DFT results

Q: What does DFT (LDA) give for Hf₂ZrMoN₄ in P6̄m2, #187 (ordered P6̄m2 structure with 0% unlike-atom pairs) (remark: doubtful: it includes the strain energy of another functional's geometry)?
A: The ΔE relative to the P3m1 configuration is 3.202 meV atom⁻¹.

Task: estimate the PBE+D3(BJ) result for ordered WS₀.₅Se₁.₅ in P6̄m2, #187.
Answer: ΔE relative to the P3m1 configuration 1.046 meV atom⁻¹